DFT-r2SCAN predicts that wurtzite AlN with an In cation site fraction of 25% and every dopant column along c fully occupied (fully relaxed Al$_{36}$In$_{12}$N$_{48}$ supercell, single-domain) (remark: not checked against measurements) has a stiffness tensor element c$_{11}$ of 344 GPa, a stiffness tensor element c$_{12}$ of 132 GPa, a stiffness tensor element c$_{13}$ of 102 GPa, a stiffness tensor element c$_{33}$ of 343 GPa and a stiffness tensor element c$_{44}$ of 98 GPa. r2SCAN+rVV10 predicts that wurtzite GaN with Sc on 25% of the cation sites, with the dopants confined to every second basal plane (stress-free, Ga36Sc12N48 cell, single domain) (remark: not checked against measurements) has a stiffness tensor element c$_{11}$ of 305 GPa, a stiffness tensor element c$_{12}$ of 133 GPa, a stiffness tensor element c$_{13}$ of 117 GPa, a stiffness tensor element c$_{33}$ of 292 GPa and a stiffness tensor element c$_{44}$ of 73 GPa. r2SCAN+rVV10 gives ferroelectric orthorhombic (Pca2_1) Hf$_{0.75}$Zr$_{0.25}$O$_{2}$ with 4.69% uncompensated oxygen vacancies (per O site) (zero stress, single Hf$_{24}$Zr$_{8}$O$_{61}$ SQS, single domain, axis 1 ∥ long axis, axis 3 ∥ P (fluorite reference)) (remark: not checked against measurements) a stiffness tensor element c$_{11}$ of 385 GPa, a stiffness tensor element c$_{22}$ of 390 GPa, a stiffness tensor element c$_{33}$ of 364 GPa, a stiffness tensor element c$_{23}$ of 127 GPa, a stiffness tensor element c$_{13}$ of 116 GPa and a stiffness tensor element c$_{12}$ of 154 GPa. DFT-PBEsol predicts that HfO$_{2}$ in the polar orthorhombic Pca2_1 phase ((011)-oriented film, ε = +1% (biaxial), monodomain, x1 along the long cell axis, x3 along P referenced to fluorite) (remark: not checked against measurements) has a stiffness tensor element c$_{11}$ of 353 GPa, a stiffness tensor element c$_{22}$ of 384 GPa, a stiffness tensor element c$_{33}$ of 380 GPa, a stiffness tensor element c$_{23}$ of 123 GPa, a stiffness tensor element c$_{13}$ of 101 GPa and a stiffness tensor element c$_{12}$ of 134 GPa.